First-principles data

Within optB88-vdW, InCuSnS3 (space group Ama2) is found to have a calculated smallest direct gap of 0.745 eV. Within HSE06 hybrid DFT, HfGeO4 (space group I41/a) (+1.2% biaxial strain in the (110) plane) is found to have a calculated band gap of 6.1 eV.